Formula & Theory & Remark & Migration barrier of the pair of substitutional Bi and a vacancy on Cu sites (along [1-10]) [eV] & Migration barrier of the Bi interstitial or interstitialcy (along [11-4]) [eV] \\
\hline
Bi diffusion along the Σ9 (221)[1-10] symmetric tilt grain boundary in fcc Cu & GGA-PBEsol & the same calculation in r2SCAN missed its lab check & 1.09 & 0.77 \\